Simulation summary

one-shot HSE06 on r2SCAN+rVV10 orbitals and geometries run on a free-standing (110) film of 6 cation layers cut from tetragonal (P42/nmc) ZrO2, indexed on a 3.6 × 3.6 × 5.2 Å cell, at -1.5% biaxial strain, bare (remark: not checked against measurements) finished: energy of the equally strained crystal that it was cut from relative to the bulk monoclinic (P21/c) phase without strain = 113.0 meV per cation
optB88-vdW//rev-vdW-DF2 run on the reaction Ti(N(CH3)2)3(Cp)* + H* → Ti(N(CH3)2)2(Cp)* + HN(CH3)2* on Si-terminated C54-TiSi2(111) (remark: the same calculation in rev-vdW-DF2 missed its lab check; the saddle is only one stage's, and another may be higher; DFT didn't follow the whole path) finished: activation barrier from the separately adsorbed reactants = 0.86 eV
r2SCAN run on beta-Si3N4, point defect Pd_Si, lowest-energy configuration for each charge state (remark: the supercell may bias an open shell's anisotropy; not checked against measurements) finished: slope of the formation energy with tensile biaxial strain in the (001) plane (charge -2, Fermi level at the valence band top) = -250 meV/%, slope of the formation energy with tensile strain under uniaxial stress along [100] (charge -2, Fermi level at the valence band top, minimum over orientations) = -116 meV/%, slope of the formation energy with tensile strain under uniaxial stress along [100] (charge -2, Fermi level at the valence band top, maximum over orientations) = -10 meV/%
HSE06 on r2SCAN geometries run on amorphous In-Zn-O with In:Zn = 1:1, O atom (of a hydroxyl; neighbours Zn at 1.96 Å (which has 5 O), Zn at 2.05 Å (4 O), In at 2.25 Å (5 O); H at 0.976 Å; 0.98 Å from the defect) at interstitial H (charge +1; as a hydroxyl; nearest metals Zn at 2.3 Å, Zn at 2.5 Å, In at 2.7 Å, Zn at 2.7 Å and In at 2.9 Å) (remark: such values missed their lab check; a learned potential made the glass; includes a lasting rearrangement of the glass) finished: quadrupole coupling C_Q of ¹⁷O = -5.58 MHz, field-gradient asymmetry η = 0.47